Calculated properties

[r2SCAN+D3(BJ)] rhombohedral CGa4Cl6O (R3m, no. 160), pressure: 1 GPa: harmonic mean of the directional hole effective masses = 1.137 m0
[DFT (LDA)] epsilon-Fe2N-type W2C, -1% (11-20) biaxial strain: DOS near E_F (about ±0.2 eV) = 0.570 states/eV per atom